First-principles data

At the r²SCAN level, an O atom (bonded to 1 Ga and 3 Zn; 3.10 Å from the defect) at an O vacancy holding one H (charge +1; as H on metal; the missing O was bonded to 1 In, 1 Ga and 2 Zn; nearest metals Ga at 1.7 Å, In at 2.2 Å, Zn at 2.9 Å, Zn at 3.0 Å and Zn at 3.0 Å) in amorphous InGaZnO_x (In/Ga/Zn molar ratio 3/1/2) (remark: such values missed their lab check; a learned potential made the glass; includes a lasting rearrangement of the glass) shows a ¹⁷O QCC (C_Q) of -3.23 MHz and a η (EFG) of 0.75. According to r²SCAN with semicore states, an O atom (bonded to 2 Ga and 2 Zn at 1.84 to 2.37 Å) in amorphous InGaZnO_x (In/Ga/Zn molar ratio 4/2/3) (defect-free, melt-quenched sample 2) (remark: such values missed their lab check; a learned potential made the glass) has a ¹⁷O QCC (C_Q) of -3.05 MHz. According to HSE06 on r²SCAN geometries, an O atom (bonded to 3 Ga; 3.04 Å from the defect) at an O vacancy (charge 0; the missing O was bonded to 1 In and 2 Ga; nearest metals Ga at 1.5 Å, Ga at 1.5 Å, In at 2.3 Å, Ga at 2.7 Å and Ga at 3.5 Å) in amorphous InGaZnO_x (In/Ga/Zn molar ratio 2/3/1) (remark: such values missed their lab check; a learned potential made the glass) has a ¹⁷O QCC (C_Q) of 4.53 MHz. According to LAK on r²SCAN geometries, an O atom (bonded to 1 In and 2 Ga; 2.82 Å from the defect) at an O vacancy holding one H (charge +1; as H on metal; the missing O was bonded to 3 In and 1 Zn; nearest metals In at 2.1 Å, In at 2.1 Å, In at 2.5 Å, Zn at 2.7 Å and Ga at 3.1 Å) in a-InGaZnO4 obtained at a quenching rate of 3 K ps⁻¹ (remark: such values missed their lab check; a learned potential made the glass) has a ¹⁷O QCC (C_Q) of 5.37 MHz. According to r²SCAN with semicore states, an O atom (bonded to 4 In at 2.09 to 2.32 Å) in amorphous In-Ga-O with In:Ga = 3:1 (defect-free, melt-quenched sample 4) (remark: such values missed their lab check; a learned potential made the glass) has a ¹⁷O QCC (C_Q) of 3.37 MHz. At the r²SCAN level, an O atom (bonded to 2 In and 1 Zn; 3.44 Å from the defect) at interstitial H (charge +1; as a hydroxyl; nearest metals In at 2.6 Å, In at 2.6 Å, In at 2.7 Å, In at 2.8 Å and In at 2.8 Å) in amorphous In-Zn-O with In:Zn = 1:1 (remark: such values missed their lab check; a learned potential made the glass; includes a lasting rearrangement of the glass) shows a ¹⁷O QCC (C_Q) of 5.25 MHz and a η (EFG) of 0.36. At the LAK on r²SCAN geometries level, an O atom (bonded to 1 In, 2 Ga and 1 Zn at 1.91 to 2.34 Å) in amorphous InGaZnO_x (In/Ga/Zn molar ratio 1/3/2) (defect-free, melt-quenched sample 4) (remark: such values missed their lab check; a learned potential made the glass; the sign means little, as η is near 1) shows a ¹⁷O QCC (C_Q) of -2.03 MHz. According to LAK on r²SCAN geometries, an O atom (bonded to 3 In and 1 Zn; 2.89 Å from the defect) at an O vacancy holding two H (charge +2; as one H on metal and a hydroxyl; the missing O was bonded to 1 In and 3 Zn; nearest metals Zn at 1.9 Å, Zn at 2.2 Å, In at 2.3 Å, Zn at 2.8 Å and Zn at 3.1 Å) in amorphous In-Zn-O with In:Zn = 1:5 (remark: such values missed their lab check; a learned potential made the glass) has a ¹⁷O QCC (C_Q) of 2.87 MHz. According to HSE06 on r²SCAN geometries, an O atom (bonded to 3 Ga at 1.89 to 1.91 Å) (the lower in coupling of 2 such) in amorphous In-Ga-O with In:Ga = 1:5 (defect-free, melt-quenched sample 1) (remark: such values missed their lab check; a learned potential made the glass) has a ¹⁷O QCC (C_Q) of 4.68 MHz. According to r²SCAN, an O atom (bonded to 4 In at 2.14 to 2.33 Å) in glassy In2O3 (defect-free, melt-quenched sample 4) (remark: such values missed their lab check; a learned potential made the glass) has a ¹⁷O QCC (C_Q) of 2.65 MHz and a η (EFG) of 0.61. According to LAK on r²SCAN geometries, an O atom (neighbours Ga at 1.83 Å (which has 5 O), Ga at 1.90 Å (4 O), Zn at 1.99 Å (4 O); 1.79 Å from the defect) at an O vacancy holding one H (charge -1; as H on metal; the missing O was bonded to 2 Ga and 2 Zn; nearest metals Ga at 1.4 Å, Ga at 1.7 Å, Ga at 2.1 Å, Ga at 3.0 Å and Ga at 3.6 Å) in amorphous Ga-Zn-O with Ga:Zn = 5:1 (remark: such values missed their lab check; a learned potential made the glass; metals trap two of the electrons, and in HSE06 such forms are almost never as stable as charge +1) has a ¹⁷O QCC (C_Q) of 4.45 MHz and a η (EFG) of 0.37. At the r²SCAN level, an O atom (bonded to 1 In, 2 Ga and 1 Zn at 1.88 to 2.42 Å) in amorphous InGaZnO_x (In/Ga/Zn molar ratio 3/2/1) (defect-free, melt-quenched sample 1) (remark: such values missed their lab check; a learned potential made the glass) shows a ¹⁷O QCC (C_Q) of 4.63 MHz and a η (EFG) of 0.48. According to HSE06 on r²SCAN geometries, an O atom (bonded to 2 In and 2 Zn; to 3 In and 2 Zn without the defect; 2.65 Å from the defect) at an O vacancy holding one H (charge +1; as H on metal; the missing O was bonded to 3 In and 1 Zn; nearest metals In at 2.0 Å, In at 2.4 Å, In at 2.5 Å, Zn at 2.9 Å and In at 3.4 Å) in amorphous InGaZnO_x (In/Ga/Zn molar ratio 5/1/3) (remark: such values missed their lab check; a learned potential made the glass; the structure isn't a minimum in HSE06) has a ¹⁷O QCC (C_Q) of -2.02 MHz. At the HSE06 on r²SCAN geometries level, an O atom (bonded to 1 Ga and 2 Zn at 1.79 to 1.96 Å) in amorphous InGaZnO_x (In/Ga/Zn molar ratio 1/1/4) (defect-free, melt-quenched sample 4) (remark: such values missed their lab check; a learned potential made the glass) shows a ¹⁷O QCC (C_Q) of 4.55 MHz. According to HSE06 on r²SCAN geometries, an O atom (bonded to 2 In and 1 Ga; 3.69 Å from the defect) at an O vacancy (charge +2; the missing O was bonded to 1 In and 2 Ga; nearest metals Ga at 2.3 Å, Ga at 2.3 Å, Ga at 2.6 Å, Ga at 2.8 Å and In at 3.1 Å) in amorphous In-Ga oxide (In:Ga = 1:1) (remark: such values missed their lab check; a learned potential made the glass) has a ¹⁷O QCC (C_Q) of 4.35 MHz. At the r²SCAN level, an O atom (bonded to 1 In and 3 Zn; 2.71 Å from the defect) at an O vacancy holding one H (charge +1; as H on metal; the missing O was bonded to 1 Ga and 3 Zn; nearest metals Zn at 1.7 Å, Zn at 1.9 Å, Zn at 2.2 Å, Ga at 2.9 Å and Zn at 2.9 Å) in amorphous InGaZnO_x (In/Ga/Zn molar ratio 1/3/6) (remark: such values missed their lab check; a learned potential made the glass) shows a ¹⁷O QCC (C_Q) of 1.56 MHz and a η (EFG) of 0.56. At the r²SCAN level, an O atom (bonded to 2 Ga; 2.80 Å from the defect) at an O vacancy holding one H (charge -1; as H on metal; the missing O was bonded to 1 Ga and 3 Zn; nearest metals Ga at 1.5 Å, Zn at 1.7 Å, Zn at 1.8 Å, Zn at 2.0 Å and Ga at 3.3 Å) in amorphous Ga-Zn-O with Ga:Zn = 1:1 (remark: such values missed their lab check; a learned potential made the glass; metals trap two of the electrons, and in HSE06 such forms are almost never as stable as charge +1; the sign means little, as η is near 1) shows a ¹⁷O QCC (C_Q) of 4.18 MHz and a η (EFG) of 0.96. According to HSE06 on r²SCAN geometries, an O atom (bonded to 2 In and 1 Zn; to 2 In and 2 Zn without the defect; 3.46 Å from the defect) at an O vacancy holding one H (charge +1; as H on metal; the missing O was bonded to 1 In and 2 Zn; nearest metals Zn at 1.9 Å, In at 2.0 Å, Zn at 2.0 Å, In at 3.2 Å and Zn at 3.3 Å) in amorphous In-Zn-O with In:Zn = 1:2 (remark: such values missed their lab check; a learned potential made the glass) has a ¹⁷O QCC (C_Q) of 5.71 MHz. According to HSE06 on r²SCAN geometries, an O atom (bonded to 4 Zn; 3.19 Å from the defect) at an O vacancy (charge 0; the missing O was bonded to 4 Zn; nearest metals Zn at 1.5 Å, Zn at 1.5 Å, Zn at 1.8 Å, Ga at 2.9 Å and Zn at 3.0 Å) in amorphous Ga-Zn-O with Ga:Zn = 1:2 (remark: such values missed their lab check; a learned potential made the glass) has a ¹⁷O QCC (C_Q) of -1.94 MHz. According to LAK on r²SCAN geometries, an O atom (bonded to 3 Ga; 2.62 Å from the defect) at an O vacancy (charge +2; the missing O was bonded to 3 Ga; nearest metals Ga at 1.9 Å, Ga at 2.1 Å, Ga at 2.3 Å, Ga at 3.0 Å and Ga at 3.1 Å) in glassy Ga2O3 (remark: such values missed their lab check; a learned potential made the glass; includes a lasting rearrangement of the glass) has a ¹⁷O QCC (C_Q) of 5.58 MHz. At the HSE06 on r²SCAN geometries level, an O atom (neighbours Ga at 1.85 Å (which has 4 O), In at 2.10 Å (5 O), In at 2.17 Å (5 O); 2.63 Å from the defect) at an O vacancy holding one H (charge +1; as H on metal; the missing O was bonded to 2 In and 2 Zn; nearest metals Zn at 1.8 Å, Zn at 2.0 Å, In at 2.3 Å, In at 2.6 Å and Ga at 3.4 Å) in amorphous InGaZnO_x (In/Ga/Zn molar ratio 2/1/1) (remark: such values missed their lab check; a learned potential made the glass) shows a ¹⁷O QCC (C_Q) of 6.37 MHz and a η (EFG) of 0.46. According to HSE06 on r²SCAN geometries, an O atom (bonded to 2 Ga; to 3 Ga without the defect; 3.10 Å from the defect) at an O vacancy (charge +2; the missing O was bonded to 2 Ga and 1 Zn; nearest metals Zn at 2.1 Å, Ga at 2.7 Å, Ga at 2.9 Å, Ga at 3.3 Å and Ga at 3.3 Å) in amorphous InGaZnO_x (In/Ga/Zn molar ratio 1/2/1) (remark: such values missed their lab check; a learned potential made the glass; includes a lasting rearrangement of the glass) has a ¹⁷O QCC (C_Q) of -4.68 MHz.